Calculated properties

Within PET-OMAD-S (machine-learned potential), a two-dimensional (2D) nanosheet of Ge2SeTe (under an in-plane biaxial strain of -0.75%) (remark: without LO-TO splitting) is found to have a top optical phonon of 217 cm-1.
W8Pt (I4/mmm) was studied in SevenNet-l3i5 (machine-learned potential), where its energy of formation equals 0.04 eV/atom.
Within WC, Hg2CdTe3 (P-3m1) is found to have a calculated band gap of 0.00 eV.
TaCoNiPt (F-43m) was studied in HSE06, where its density of states within about 0.2 eV of the Fermi level equals 0.445 states/eV per atom and its mean Fermi velocity equals 3.763 10⁵ m/s.
Within SCAN, WB2 (R-3m) (remark: doubtful: it includes the strain energy of another functional's geometry) is found to have an energy of formation of -0.26 eV/atom.
Within HSE06, LiNbCoAl (F-43m) (uniaxially strained by -0.8% along [110]) is found to have a calculated band gap of 0.96 eV.
Within r2SCAN, Zr6SiAs2 (P-62m) (same cell size and shape as Zr6SiSb2) is found to have a mean distance to the nearest neighbour of 2.867 Å and a mean distance from the As site to its 9 nearest neighbours of 2.986 Å.
C14H8Fe2N6O4S4 (P-1) (at 2 GPa) was studied in PBEsol+DMFT, where its largest lasting moment of a d shell in the paramagnet equals 1.242 μB and its largest instantaneous moment of a d shell equals 2.022 μB.